First-principles data

Within DFT-r2SCAN, YB2C4 [Pm] is found to have a ρ of 3.70 g cm⁻³, a cohesive energy per atom of 6.99 eV per atom and a total DOS at the Fermi energy of 0.124 per eV per atom.
Within DFT-r2SCAN, MgBe7O8 [P3m1] is found to have a ρ of 3.01 g cm⁻³, an energy above the convex hull of competing phases of 81 meV/atom and a cohesive energy per atom of 6.09 eV per atom.
LiCa5BiS2F10 [I4mm] was studied in DFT-r2SCAN, where its ρ equals 3.86 g cm⁻³, its energy above the convex hull of competing phases equals 31 meV/atom and its cohesive energy per atom equals 5.02 eV per atom.
CuRuSe4 [P21/c] was studied in DFT-r2SCAN, where its ρ equals 7.17 g cm⁻³, its cohesive energy per atom equals 3.70 eV per atom and its total DOS at the Fermi energy equals 0.479 per eV per atom.
Within DFT-r2SCAN, Hg2SiSe4 [I-42m] is found to have a ρ of 6.27 g cm⁻³, an energy above the convex hull of competing phases of 2 meV/atom and a cohesive energy per atom of 2.62 eV per atom.
Within DFT-r2SCAN, Ti4Se3S [P-6m2] is found to have a ρ of 5.50 g cm⁻³, an energy above the convex hull of competing phases of 54 meV/atom, a cohesive energy per atom of 4.97 eV per atom and a total DOS at the Fermi energy of 0.62 per eV per atom.
CsAgCuTaTe4 [Pma2] was studied in DFT-r2SCAN, where its ρ equals 5.32 g cm⁻³, its energy above the convex hull of competing phases equals 20 meV/atom and its cohesive energy per atom equals 3.62 eV per atom.
Sc7TiNb2N10 [R-3m] was studied in DFT-r2SCAN, where its ρ equals 5.25 g cm⁻³, its energy above the convex hull of competing phases equals 0 meV/atom, its cohesive energy per atom equals 6.71 eV per atom and its total DOS at the Fermi energy equals 0.09 per eV per atom.
Sr2HfO4 [Pbca] was studied in DFT-r2SCAN, where its ρ equals 6.51 g cm⁻³, its energy above the convex hull of competing phases equals 13 meV/atom and its cohesive energy per atom equals 6.49 eV per atom.
Within r2SCAN+rVV10, InSbTe3 [R3m] is found to have a ρ of 6.40 g cm⁻³, an energy above the convex hull of competing phases of 15 meV/atom and a cohesive energy per atom of 2.85 eV per atom.
Zr6TeS17 [Pm] was studied in r2SCAN+rVV10, where its ρ equals 3.91 g cm⁻³ and its cohesive energy per atom equals 5.15 eV per atom.
Within DFT-r2SCAN, La3Sc2Al3O12 [Ia-3d] is found to have a ρ of 5.03 g cm⁻³, an energy above the convex hull of competing phases of 24 meV/atom and a cohesive energy per atom of 6.89 eV per atom.
Within DFT-r2SCAN, W3S4 [R-3] is found to have a ρ of 8.40 g cm⁻³, an energy above the convex hull of competing phases of 184 meV/atom, a cohesive energy per atom of 5.70 eV per atom and a total DOS at the Fermi energy of 0.49 per eV per atom.
Sc3HfTiN5 [R3m] was studied in DFT-PBEsol, where its ρ equals 6.65 g cm⁻³, its energy above the convex hull of competing phases equals 27 meV/atom and its total DOS at the Fermi energy equals 0.24 per eV per atom.
Within DFT-r2SCAN, BeAl2GeN4 [Pmn21] is found to have a ρ of 4.04 g cm⁻³, an energy above the convex hull of competing phases of 22 meV/atom and a cohesive energy per atom of 5.43 eV per atom.
Within DFT-r2SCAN, Sn2Ge [I41/amd] is found to have a ρ of 5.54 g cm⁻³, an energy above the convex hull of competing phases of 46 meV/atom, a cohesive energy per atom of 3.42 eV per atom and a total DOS at the Fermi energy of 0.04 per eV per atom.
Within DFT-r2SCAN, CsNdW2O8 [C2/c] is found to have a ρ of 7.44 g cm⁻³ and an energy above the convex hull of competing phases of -24 meV/atom.
La2AsI2 [R-3m] was studied in vdW-DF3-opt2, where its ρ equals 5.66 g cm⁻³, its energy above the convex hull of competing phases equals -34 meV/atom and its total DOS at the Fermi energy equals 0.38 per eV per atom.
Within DFT-r2SCAN, Heusler Co2MnSi is found to have a ρ of 7.64 g cm⁻³ and a total DOS at the Fermi energy of 0.28 per eV per atom.
IrBe2Al [Fm-3m] was studied in DFT-r2SCAN, where its ρ equals 8.99 g cm⁻³, its cohesive energy per atom equals 5.01 eV per atom and its total DOS at the Fermi energy equals 0.33 per eV per atom.
Within DFT-r2SCAN, Sc2Ti3O9 [C2/c] is found to have a ρ of 4.11 g cm⁻³, an energy above the convex hull of competing phases of 26 meV/atom and a cohesive energy per atom of 6.90 eV per atom.
Within r2SCAN+rVV10, Ba2AuP [Fm-3m] is found to have a ρ of 6.97 g cm⁻³, an energy above the convex hull of competing phases of 31 meV/atom and a cohesive energy per atom of 4.00 eV per atom.
Within DFT-r2SCAN, Mg2Si5O12 [P2/c] is found to have a ρ of 2.94 g cm⁻³, an energy above the convex hull of competing phases of 49 meV/atom and a cohesive energy per atom of 6.20 eV per atom.
Sr4BiAsO [I4mm] was studied in r2SCAN+rVV10, where its ρ equals 5.23 g cm⁻³, its energy above the convex hull of competing phases equals -1 meV/atom and its cohesive energy per atom equals 4.12 eV per atom.
Pt5Si3 [Amm2] was studied in DFT-PBEsol, where its ρ equals 14.07 g cm⁻³, its energy above the convex hull of competing phases equals 88 meV/atom and its total DOS at the Fermi energy equals 0.23 per eV per atom.
Dy6ReO12 [P21/c] was studied in DFT-r2SCAN, where its ρ equals 8.88 g cm⁻³ and its energy above the convex hull of competing phases equals 48 meV/atom.
Within DFT-PBEsol, KNaLiAs [R3m] is found to have a ρ of 2.32 g cm⁻³ and an energy above the convex hull of competing phases of 56 meV/atom.
Ag2PdPtS4 [Pbam] was studied in DFT-r2SCAN, where its ρ equals 6.93 g cm⁻³, its energy above the convex hull of competing phases equals 22 meV/atom and its cohesive energy per atom equals 3.73 eV per atom.
Within r2SCAN+U, Cs5AgNi2Al2O10 [Fmm2] is found to have a ρ of 4.10 g cm⁻³.
Ag2BeSiO4 [Pc] was studied in DFT-r2SCAN, where its ρ equals 5.87 g cm⁻³, its energy above the convex hull of competing phases equals 15 meV/atom and its cohesive energy per atom equals 5.11 eV per atom.
K2Pt3HfS6 [R-3m] was studied in optB86b-vdW, where its ρ equals 6.37 g cm⁻³ and its energy above the convex hull of competing phases equals 41 meV/atom.
Within DFT-r2SCAN, Ag2AuGe2Si3P6 [Cm] is found to have a ρ of 5.19 g cm⁻³, an energy above the convex hull of competing phases of 7 meV/atom and a cohesive energy per atom of 3.82 eV per atom.